tetragonal Sc$_{2}$CoPt (P4/mmm) by r²SCAN → J$_{s}$ 0.12 T, spin polarization ratio at the Fermi level 43 %
tetragonal Y$_{2}$MgZrN (P4/mmm) by r²SCAN → λ$_{dip}$ (reflectance) 620 nm, reflectivity at the dip 43 %
orthorhombic LaY$_{2}$Sn (Cmcm) by r²SCAN → magnetic moment on the lanthanum atom 0.26 μ_B, magnetic moment on the tin atom -0.05 μ_B
monoclinic C$_{14}$H$_{2}$F$_{10}$N$_{2}$ (P2$_{1}$/c) by r²SCAN+rVV10 → calculated direct band gap 2.57 eV
Sc2CuSi (P21/m) by r²SCAN → plasma frequency ω$_{p}$ 2.66 eV, root-mean-square Fermi velocity 2.83 ×10⁵ m/s, ρλ 21.0 ×10⁻¹⁶ Ω m², smallest principal plasma frequency 2.20 eV, maximum plasma energy ħω_p 3.06 eV, ρ$_{0λ}$ along the best axis 17.0 ×10⁻¹⁶ Ω m²
tetragonal Pt$_{9}$ZnIn$_{2}$ (P4/mmm) by r²SCAN → imaginary part of the dielectric constant due to interband transitions at 0.5 eV 31, imaginary part of the dielectric constant due to interband transitions at 0.75 eV 30, imaginary part of the dielectric constant due to interband transitions at 1 eV 30, imaginary part of the dielectric constant due to interband transitions at 1.25 eV 25, imaginary part of the dielectric constant due to interband transitions at 1.5 eV 26, imaginary part of the dielectric constant due to interband transitions at 2 eV 42
monoclinic Hf$_{2}$ZrS$_{6}$ (C2/m) by r²SCAN+rVV10 → hole effective mass at 19° from [10$\bar{1}$] 0.42 mₑ, hole effective mass along [010] 1.9 mₑ, hole effective mass at 22° from [101] 1.9 mₑ
tetragonal SrRh$_{2}$O$_{4}$ (I4$_{1}$) by r²SCAN → density 6.47 g cm⁻³
tetragonal Ti$_{5}$Si$_{2}$Te (I4/mcm) by r²SCAN → average Bader volume of Ti 12.2 Å³, average Bader volume of Si 20.5 Å³, average Bader volume of Te 28.5 Å³
monoclinic PdAuGa$_{2}$ (P2$_{1}$/m) by r²SCAN → electronic DOS at the Fermi energy 0.28 per eV per atom
orthorhombic EuBi$_{2}$ (Cmcm) by r²SCAN+rVV10 → centre of gravity of the occupied Bi 6p states with respect to the Fermi energy -2.54 eV
monoclinic Mn$_{2}$FeO$_{4}$ (C2/m) by r²SCAN+U → net spin moment 0.57 μB per atom; vs observed: Mn2FeO4 (spinel): saturation moment per atom 0.221 μB